Calculated properties

An O atom (bonded to 2 In and 1 Zn at 1.92 to 2.08 Å) in a-InGaZnO4 (low density, 5.53 g/cc) (defect-free quenched configuration #4) was studied in r2SCAN with semicore states (remark: such values missed their lab check; a learned potential made the glass), where its ¹⁷O quadrupolar coupling constant C_Q equals -4.58 MHz.

Within ωB97M-V//ωB97X-D3(BJ), the gas-phase abstraction MoOCl3 + SiH3 → MoOCl2 + SiH3Cl (remark: this method missed its lab check on transition metals' reaction enthalpies) is found to have a reaction enthalpy ΔHr (298 K) of -149.1 kJ mol⁻¹, a molar Gibbs energy change on reaction at 100 °C and a pressure of 1 bar of -147.7 kJ mol⁻¹, a molar Gibbs energy change on reaction at 200 °C and a pressure of 1 bar of -147.5 kJ mol⁻¹, a molar Gibbs energy change on reaction at 300 °C and a pressure of 1 bar of -147.2 kJ mol⁻¹ and a molar Gibbs energy change on reaction at 400 °C and a pressure of 1 bar of -147.0 kJ mol⁻¹.

Within r2SCAN+rVV10//rev-vdW-DF2, the ALD surface step Al(N(CH3)2)F2* → AlF2* + N(CH3)2* on the Al/Co-terminated CoAl(110) slab (remark: this method puts whole depositions too far uphill; the slab's lower magnetic state isn't used) is found to have a ΔE_rxn (species adsorbed separately) of 0.14 eV.

A C atom (in C8H24N4Ta; bonded to 3 H and N; one of 8 alike) of the adsorbed product of the step Ta(NMe2)5 → Ta(NMe2)4* + NMe2* on bare Ru(0001) (coverage 0.99 per nm²) was studied in r2SCAN ΔSCF on r2SCAN+rVV10 geometries (remark: its lab check passed, but had no case like this; the product may have lower forms), where its C 1s binding energy (referenced to the Fermi level, calibrated to one measured line) equals 285.71 eV.

Within detailed balance with unit sticking on r2SCAN+rVV10//rev-vdW-DF2, SiF3N(CH3)2* on Si-terminated t-MoSi2(112) (remark: the same calculation in rev-vdW-DF2 missed its lab check on binding energies) is found to have a log10 of the rate constant for desorption in s⁻¹ at 200 °C of 8.4, a log10 of the rate constant for desorption in s⁻¹ at 300 °C of 10.0 and a log10 of the rate constant for desorption in s⁻¹ at 400 °C of 11.1.

Within scalar-relativistic r2SCAN, the cobalt–mercury neutral-atom pair in isolation (lowest electronic state located, positive if the negative end points away from Hg) is found to have a net electric dipole at a pair distance of 0.8 Å of 2.74 D, a net electric dipole at a pair distance of 0.9 Å of 3.30 D, a net electric dipole at a pair distance of 1 Å of 2.94 D, a net electric dipole at a pair distance of 1.1 Å of 1.96 D, a net electric dipole at a pair distance of 1.2 Å of 0.23 D and a net electric dipole at a pair distance of 1.3 Å of 1.00 D.

Within transition-state theory on optB88-vdW//r2SCAN+rVV10, the reaction O-H* + SiMe2Cl2 → O-SiMe2Cl* + HCl (SiMe2Cl2 = dichlorodimethylsilane) on OH-terminated amorphous Al2O3 (7.2 OH nm⁻²) (1.11 nm² supercell, gas pressure 10 Pa) (remark: r2SCAN+rVV10 missed its lab check on sticking probabilities; one patch of a glass that a learned potential made; the slab has a lower form) is found to have an Arrhenius parameter Ea for the rate constant from the adsorbed state at 250 °C of 0.01 eV, a lg(k/s⁻¹) for the reaction starting from the adsorbed state, 250 °C of 12.8 and a base-10 logarithm of the reactive sticking coefficient, 250 °C of 0.0.

an O vacancy with added H near the interface of SiO2 on the polar faces of 4H-SiC (0.9 Å into the amorphous SiO2 from interface 1, the Si face (0001) of 4H-SiC against SiO2) was studied in DFT-HSE06 (remark: one site in one model; not checked against measurements), where its defect passivation energy (products minus reactants) for a molecular H2 reservoir, with EF midway between the VBM and CBM of 4H-SiC equals 0.06 eV.

C2H4 on H-terminated Si0.5Ge0.5(100)-(2×1), with one H per dimer atom (coverage 0.82 per nm², reacted: C2H5 (with H from the surface, on Si)) was studied in ωB97M-V//r2SCAN+rVV10 (remark: not checked against measurements; one random arrangement of the alloy; other products may be lower), where its reaction energy for chemisorption from the gas, with reaction at the surface (negative = exothermic) equals -1.60 eV.

Within PBEsol + Landauer transport, Si at the Σ11 (113)[1-10] symmetric tilt grain boundary in fcc Ir (substituted for Ir, areal solute concentration 2.72 atoms/nm²) (remark: the same calculation in r2SCAN missed its lab check on pure metals' clean boundaries; may not be converged) is found to have a change in specific resistance relative to the clean grain boundary of 0.186 fΩ m², a resistance–area product (RA) of 0.465 fΩ m², an average probability of electron reflection of 48.8 % and a ballistic Landauer conductance per unit area of 1.050 ×10¹⁵ S/m².

Within B2GP-PLYP-D3(BJ)//ωB97X-D3(BJ), the gas-phase dissociative electron attachment e⁻ + InH(NMe2)2 → InH(NMe2) + NMe2⁻ (remark: not checked against measurements) is found to have a thermochemical threshold at 0 K of 2.05 eV.

Within HSE06 + one-dimensional multiphonon theory, Ti on Ga's site in wurtzite GaN [P63mc] (net spin 0 μB at charge +1 and 1 μB at charge 0) (remark: other routes probably dominate; depends on where the coupling is taken; such values missed their lab check badly, and real capture can be far faster) is found to have a σn(T = 300 K) for direct multiphonon capture of an electron at a defect of charge +1 of 2.4e-18 cm², a σn(T = 150 K) for direct multiphonon capture of an electron at a defect of charge +1 of 3.7e-18 cm², a σn(T = 450 K) for direct multiphonon capture of an electron at a defect of charge +1 of 2.1e-18 cm², a direct multiphonon rate coefficient for electron capture at room temperature into the defect with initial charge q = +1 of 6.2e-11 cm³/s and an Ea of the electron capture cross section around 300 K, defect initially in charge state +1 of -0.01 eV.

Within harmonic transition-state theory on rev-vdW-DF2, the fragmentation of adsorbed SiClN(CH3)2 into N(CH3)2 and SiCl adspecies on Si-terminated Mo3Si(110) (remark: this method missed its lab check on barriers) is found to have a log10 k_fwd (s⁻¹) at 200 °C of 5.7, a log10 k_fwd (s⁻¹) at 300 °C of 7.0, a log10 k_fwd (s⁻¹) at 400 °C of 7.9 and a log₁₀(k_−1/s⁻¹), reverse step, per site with θ = 1 for each reacting adsorbate, T = 300 °C of 9.1.

Within r2SCAN+rVV10//rev-vdW-DF2, the reaction Mo(NH3)* → Mo* + NH3* on Mo/N-terminated β-Mo2N(001) (remark: this method puts whole depositions too far uphill; the program warned about an electronic state) is found to have a ΔE_rxn (species adsorbed separately) of 0.21 eV.

RuO4 on O-precovered Mo(110) (half monolayer, threefold hollows, 2×1 periodicity) (molecularly adsorbed at 0.89 per nm²) was studied in r2SCAN+rVV10 (remark: partly dissociated, with a bond stretched by over 18%; at best metastable, as a reacted form is lower in r2SCAN+rVV10; a bond of the surface opens), where its slab deformation energy equals 0.86 eV, its E_def(adsorbate) equals 7.94 eV, its adsorbate-surface interaction energy E_int at the adsorbed geometry equals -15.48 eV, its nonlocal correlation contribution to the adsorption energy (dispersion) equals -0.58 eV, its change in zero-point energy upon adsorption equals -0.01 eV and its maximum adsorbate vibrational wavenumber (harmonic approximation) equals 1010 cm^-1.

V_GaH_2 near the interface of amorphous SiO2 on amorphous InGaZnO4 (d_int = 2.6 Å (in a-InGaZnO4, from interface #1)) was studied in HISS (remark: one site in one model; includes a wider rearrangement of the stack; the same calculation in HSE06 missed its lab check), where its thermodynamic transition level ε(+1/-1) relative to the valence band maximum of amorphous InGaZnO4 equals 1.81 eV.